DFT results

crystal & space group & case & theory & remark & result \\
\hline
Sn$_2$InAgLi$_4$ & R-3m, #166 & Pb$_{Ag}$ center, 1 in 4 & DFT (PBE) & - & electronic DOS in a window of about ±0.4 eV centered on the Fermi energy 0.306 states/eV per atom \\
ordered Hf$_{0.5}$Zr$_{0.5}$As & P-6m2, #187 & Sb$_{As}$ center (next to 3 Hf and 3 Zr), 25% Sb & PBE+SOC & - & electronic DOS in a window of about ±0.4 eV centered on the Fermi energy 0.505 states/eV per atom \\
NiIrGe$_2$ (100) & Pmn2$_1$, #31 & 3.6 Å film & PW91 & - & electronic DOS in a window of about ±0.4 eV centered on the Fermi energy 0.677 states/eV per atom \\
anti-NiAs-type NbN & - & V$_{Nb}^{×}$ center, 36-atom cell & SCAN & - & electronic DOS in a window of about ±0.4 eV centered on the Fermi energy 0.240 states/eV per atom \\
BaCaSb4 & Pm & - & DFT (PBEsol) & - & electronic DOS in a window of about ±0.4 eV centered on the Fermi energy 0.291 states/eV per atom \\
TaWS4 & P-6m2 & In substituting for Ta, 1 in 4 & PBE+D3(BJ) & - & electronic DOS in a window of about ±0.4 eV centered on the Fermi energy 0.236 states/eV per atom \\
SnAg$_6$Sb & Pmm2, #25 & - & AM05 & - & electronic DOS in a window of about ±0.4 eV centered on the Fermi energy 0.268 states/eV per atom \\
MnTe & P-3m1, #164 & Cd$_{Mn}$ center, 1 in 18 & DFT (PBEsol) & - & electronic DOS in a window of about ±0.4 eV centered on the Fermi energy 0.428 states/eV per atom; DOS spin polarization near E$_F$ -0.83 %; total magnetization of the cell 4.801 μ_B; maximum local spin moment 3.941 μ_B \\
MoHfC & P3m1, #156 & - & DFT (PBE) & - & electronic DOS in a window of about ±0.4 eV centered on the Fermi energy 0.609 states/eV per atom \\
NbTi$_4$N$_5$ & R-3m, #166 & - & revPBE & - & electronic DOS in a window of about ±0.4 eV centered on the Fermi energy 0.444 states/eV per atom \\
Si$_3$CGe$_2$ & Imm2, #44 & Ga$_{Si}$ center (next to 2 C), under +1.6% of biaxial strain in the (001) plane (on the ordered crystal's own axes), 6.67% Ga & DFT-LDA & - & electronic DOS in a window of about ±0.4 eV centered on the Fermi energy 0.095 states/eV per atom \\
V$_{10}$B$_4$PbSi & I422, #97 & - & DFT (PBEsol) & - & electronic DOS in a window of about ±0.4 eV centered on the Fermi energy 0.516 states/eV per atom; E$_{mix}$ (ref. V$_5$B$_2$Si and V$_5$B$_2$Pb, both I4/mcm) 19.91 meV/atom \\
MoTaSe$_4$ & P-6m2, #187 & - & r2SCAN meta-GGA & - & electronic DOS in a window of about ±0.4 eV centered on the Fermi energy 0.341 states/eV per atom \\
CaN$_2$ & I4/mmm, #139 & Hf$_{Ca}$ center, 1 in 8 & DFT (PBEsol) & - & electronic DOS in a window of about ±0.4 eV centered on the Fermi energy 0.418 states/eV per atom \\
Ru$_3$LaGeSi & P-6c2, #188 & - & DFT (PBEsol) & - & electronic DOS in a window of about ±0.4 eV centered on the Fermi energy 0.811 states/eV per atom \\
TaS2 & - & neutral S vacancy in a sheet, 36-atom cell & optB88-vdW & - & electronic DOS in a window of about ±0.4 eV centered on the Fermi energy 0.326 states/eV per atom \\
Hf2VN3 & P-3m1 & - & MS2 & - & electronic DOS in a window of about ±0.4 eV centered on the Fermi energy 0.447 states/eV per atom \\
HfZrN2 & P-6m2 & - & vdW-DF-C09 & - & electronic DOS in a window of about ±0.4 eV centered on the Fermi energy 0.251 states/eV per atom \\
Li2CdPd & Fm-3m & neutral Pd vacancy, 32-atom cell & PW91 & - & electronic DOS in a window of about ±0.4 eV centered on the Fermi energy 0.335 states/eV per atom \\
ZrC & P6$_3$/mmc, #194 & - & DFT-LDA & - & electronic DOS in a window of about ±0.4 eV centered on the Fermi energy 0.115 states/eV per atom \\
ordered Sc$_3$Mg$_{0.5}$Cd$_{0.5}$C & Fm-3m, #225 & Sn$_{Mg}$ center, 1 in 4 & DFT (PBE) & doubtful & electronic DOS in a window of about ±0.4 eV centered on the Fermi energy 0.829 states/eV per atom \\
TiAlO3 & R-3 & Sn substituting for Ti, 1 in 8 & DFT (PBE) & - & electronic DOS in a window of about ±0.4 eV centered on the Fermi energy 0.210 states/eV per atom; DOS spin polarization near E$_F$ 74.33 %; total magnetization of the cell 8 μ_B; maximum local spin moment 0.782 μ_B \\
Si2CGe & P3m1 & - & rSCAN & - & electronic DOS in a window of about ±0.4 eV centered on the Fermi energy 0.189 states/eV per atom \\
TiMnP$_2$ & P-3m1, #164 & Se$_{P}$ center, 25% Se & RPBE & - & electronic DOS in a window of about ±0.4 eV centered on the Fermi energy 0.685 states/eV per atom; DOS spin polarization near E$_F$ -19.86 %; total magnetization of the cell 5.766 μ_B; maximum local spin moment 2.876 μ_B \\